Simulation summary

We ran r2SCAN+U on mullite-type Bi2Fe2Ga2O9 and found that its bulk over shear modulus is 1.79, its longitudinal sound speed is 4.97 km/s, its transverse sound speed is 2.82 km/s, its mean sound speed is 3.13 km/s, its Debye temperature is 392 K and its minimum lattice thermal conductivity is 1.0 W/(m K).